Simulation summary

ordered Sr0.5Ca0.5HfO3 in I-42m, biaxial ε∥ = -3.6%, (001) plane by HSE06@PBE → computed bandgap 6.02 eV
Pt4AgCuIn2 in P4/mmm by LDA → computed bandgap 0.00 eV
BAlPSb in P3m1 by HSE06 → computed bandgap 0.00 eV
ordered Si0.5Ge0.5OS in Cmmm by PBE → computed bandgap 0.00 eV
WS2 (tungsten sulfide) in P63/mmc, uniaxially strained by +2.4% along [11-20] by B3PW91 → computed bandgap 1.84 eV; vs experimental value: unstrained WS2 (2H, P63/mmc): band gap = 1.35 eV (single crystal, 300 K, indirect, optical absorption)
LaGaSc2O6 in R3 by PBE → computed bandgap 4.29 eV
YAlN2 (yttrium aluminum nitride) in I41/amd by WC → computed bandgap 1.08 eV
PbAs2S4 in Pnma, uniaxially strained by -0.75% along [001] by HSE06@PBE → computed bandgap 1.38 eV